bare (0001)-oriented Ru, band of the Si-F stretch of F bonded to Ru and Si (mixed with the Si-F stretch of F bonded to Si; one mode per cell) at the reacting site before the step F* + SiF3* → SiF4 (earlier: SiF4 dissociates at its bond to F), 1.0 nm² per periodic cell by rev-vdW-DF2 → mean internuclear distance r of the bonds taking part in the stretch 1.666 Å